Simulation summary

HSE06@PBE gives LaPb2NbO6 (Amm2) (-0.75% biaxial strain in the (001) plane) a calculated band-gap energy of 3.94 eV.

DFT-PBEsol predicts that Hf2SnGeO8 (P2/m) (remark: without LO-TO splitting) has a highest optical phonon frequency at Γ of 783 cm-1.

DFT-PBEsol predicts that rock-salt SrSe ((001) in-plane biaxial strain of +3%) has a hole effective mass mh* harmonically averaged over directions of 0.415 m_0, a strain energy Es of 17.08 meV per atom and a mean biaxial stress (tension positive) of 2.885 GPa.

MACE-MPA-0 (machine-learned potential) predicts that KLiTe2 (P63/mmc) has a ΔHf of -0.74 eV per atom.

r2SCAN+D3(BJ) gives SnCd2MgO4 (Amm2, No. 38) (-2% [010] uniaxial strain) an average volume per atom of 14.7 A^3/atom.

DFT-PBEsol predicts that Ti3TaSi4 (Pmmm, No. 47) (-3% [001] uniaxial strain) has an average volume per atom of 14.5 A^3/atom.

MACE-MPA-0 (machine-learned potential) gives MgHg3Se4 (Pm) a G_VRH of 13.24 GPa and a Young's modulus (Voigt–Reuss–Hill average) of 35.76 GPa.

WC gives Ta3LaPb3O12 (R3m, No. 160) a calculated band-gap energy of 2.91 eV.

DFT-PBE predicts that Al3AsSb2 (P3m1) has a single-crystal elastic constant C33 of 115.7 GPa, a single-crystal elastic constant C44 of 24.96 GPa, a Poisson's ratio (Hill) of 0.260, a Vickers hardness HV from an empirical formula of 4.614 GPa, a polycrystalline longitudinal elastic wave velocity vl of 4.882 km s⁻¹ and a S-wave velocity of the polycrystalline material of 2.780 km s⁻¹.

PET-OMat-S (machine-learned potential) gives GaNi2SrSi (I4mm, No. 107) (remark: without LO-TO splitting) a highest optical phonon frequency at Γ of 351 cm-1.

PBE+D3(BJ) gives BiCuH4 (Cmmm, No. 65) (pressurized to 2 GPa) a D(E) averaged from about 0.2 eV below to about 0.2 eV above EF of 0.231 states/eV per atom.

optB86b-vdW predicts that PbAl (R-3m, No. 166) has a D(E) averaged from about 0.2 eV below to about 0.2 eV above EF of 0.475 states/eV per atom and an average Fermi velocity of 12.23 10⁵ m/s.